First-principles data

Crystal & Symmetry & Functional & Result \\
\hline
Tl$_4$Ba$_3$O$_9$ & R3, rhombohedral & r2SCAN & electron density of states mass 0.29 m_e; effective density of conduction states at 300 K 4e+18 per cm³; distance to the next conduction band 2.24 eV; hole mass 1.8 m_e; hole density of states mass 7.4 m_e; effective density of valence states at 300 K 5e+20 per cm³ \\
Cs2BaPu3O12 & P-1 & r2SCAN & electron density of states mass 5.5 m_e; effective density of conduction states at 300 K 3.2e+20 per cm³; distance to the next conduction band of its spin 0.04 eV; distance to the conduction bottom of the other spin 0.05 eV; hole mass 17 m_e; hole density of states mass 7.7 m_e \\
TlBaSrYCu$_2$O$_7$ & Pm, monoclinic & r2SCAN & electron density of states mass 1.7 m_e; effective density of conduction states at 300 K 5.5e+19 per cm³; distance to the next conduction band of its spin 0.14 eV; hole mass 0.64 m_e; hole density of states mass 2.1 m_e; effective density of valence states at 300 K 7.4e+19 per cm³ \\
VWF$_6$ & R$\bar{3}$, rhombohedral & r2SCAN+U & electron density of states mass 3.0 m_e; effective density of conduction states at 300 K 1.3e+20 per cm³; distance to the next conduction band of its spin 3.04 eV; distance to the conduction bottom of the other spin 1.81 eV; hole mass 12 m_e; hole density of states mass 20 m_e \\
C13H13Cl2NO & P21 & r2SCAN+rVV10 & electron density of states mass 8.2 m_e; effective density of conduction states at 300 K 5.9e+20 per cm³; distance to the next conduction band 0.00 eV; hole mass 13 m_e; hole density of states mass 7.7 m_e; effective density of valence states at 300 K 5.4e+20 per cm³ \\
NaPdIO6 & P-31c & r2SCAN & electron density of states mass 13 m_e; effective density of conduction states at 300 K 1.2e+21 per cm³; distance to the next conduction band 0.00 eV; hole mass 5.8 m_e; hole density of states mass 12 m_e; effective density of valence states at 300 K 9.9e+20 per cm³ \\
Cs3 Mo2 O8 Rb1 & P-3m1, No. 164 & r2SCAN & electron density of states mass 5.5 m_e; effective density of conduction states at 300 K 3.2e+20 per cm³; distance to the next conduction band 0.06 eV; hole mass 18 m_e; hole density of states mass 19 m_e; effective density of valence states at 300 K 2.1e+21 per cm³ \\
BaTi$_2$(P$_2$O$_7$)$_2$ & C2/c, monoclinic & r2SCAN+U & electron density of states mass 6.9 m_e; effective density of conduction states at 300 K 4.6e+20 per cm³; distance to the next conduction band of its spin 0.05 eV; distance to the conduction bottom of the other spin 0.65 eV; hole mass 6.5 m_e; hole density of states mass 3.5 m_e \\